At the r2SCAN level, TiAu4Ag in C2/m shows a formation energy from the elements of -0.22 eV/atom.
At the r2SCAN level, Ca4Au2AsP in P2/m shows a formation energy from the elements of -1.05 eV/atom.
At the r2SCAN level, InCuPd2 in P4/mmm shows a formation energy from the elements of -0.43 eV/atom.
At the r2SCAN+D3(BJ) level, Al2ZrN2 in R-3m shows a formation energy from the elements of -1.17 eV/atom.
At the PBEsol level, Ti4SiC2S in P-6m2 shows a formation energy from the elements of -1.14 eV/atom.
According to LDA, Zn2Hg2S3Se in P3m1 has a formation energy from the elements of -0.59 eV/atom.
According to r2SCAN, IrLa in R-3m has a formation energy from the elements of -0.62 eV/atom.
At the MACE-MPA-0 (machine-learned potential) level, Pb3CGe2 in I-4m2 shows a formation energy from the elements of 0.69 eV/atom.
According to r2SCAN, GaZrSc2 in Pmmm has a formation energy from the elements of -0.26 eV/atom.
At the r2SCAN-L level, Zr3GaC in Pm-3m shows a formation energy from the elements of -0.59 eV/atom.
At the PBEsol level, SrIrCuZn in R3m shows a formation energy from the elements of -0.16 eV/atom.
At the HSE06 level, In5Sb3Te3 in Pmm2 shows a formation energy from the elements of -0.31 eV/atom.
At the r2SCAN+D3(BJ) level, La4Se3OAt4 in Cm shows a formation energy from the elements of -2.22 eV/atom.
According to LDA, AuPdAgMg in Pmmm has a formation energy from the elements of -0.49 eV/atom.
At the SOGGA level, Mg7In in Fm-3m shows a formation energy from the elements of -0.03 eV/atom.
At the PBEsol level, RuBaP in P4/nmm shows a formation energy from the elements of -0.91 eV/atom.
According to HSE06, AlNb in Cmmm (remark: doubtful: it includes the strain energy of another functional's geometry) has a formation energy from the elements of -0.38 eV/atom.
At the RPA@r2SCAN level, As2S2Te in R3m shows a formation energy from the elements of -0.09 eV/atom.
According to HSE06, Ge2Sn4SiC in Amm2 has a formation energy from the elements of 0.45 eV/atom.
According to LDA, Al4PN3 in P-43m has a formation energy from the elements of -1.20 eV/atom.
According to BLYP, AgCoBa2C in P4/mmm has a formation energy from the elements of -0.14 eV/atom.
At the rVV10 level, Al3NiTa2 in R-3m shows a formation energy from the elements of -0.48 eV/atom.
According to SevenNet-l3i5 (machine-learned potential), SnMn2YSi in Cmcm has a formation energy from the elements of -0.42 eV/atom.
According to HSE06, W5Ta3 in Pmm2 has a formation energy from the elements of 0.06 eV/atom.
At the mBEEF level, Nb2TiSrO8 in C2/m shows a formation energy from the elements of -3.15 eV/atom.
According to r2SCAN+rVV10, CaGe3S4 in Pm (remark: doubtful: this method may have relaxed the cell to another structure than the given one) has a formation energy from the elements of -0.84 eV/atom.
At the PBEsol level, GeSnO3 in R-3c shows a formation energy from the elements of -1.26 eV/atom.
According to MACE-MPA-0 (machine-learned potential), RuBaSb in P4/nmm has a formation energy from the elements of -0.47 eV/atom.
According to MACE-MPA-0 (machine-learned potential), Ga2RhMg3 in Immm (remark: doubtful: it relaxed to a cell whose proportions differ from the given one's by over 8%) has a formation energy from the elements of -0.35 eV/atom.
According to rVV10, Mo3Se4TeS in Cm has a formation energy from the elements of -0.44 eV/atom.
At the PBEsol level, ZnCP2 in R-3m shows a formation energy from the elements of 0.58 eV/atom.
According to mBEEF, Hg4CdTe5 in I-4m2 (remark: doubtful: it includes the strain energy of another functional's geometry) has a formation energy from the elements of -0.31 eV/atom.